Simulation summary

r²SCAN, for the best-conducting or the mean polarisation predicts that PdPb (P63/mmc) has a first plasmon energy Ep (best-conducting or mean polarisation) of 8.67 eV.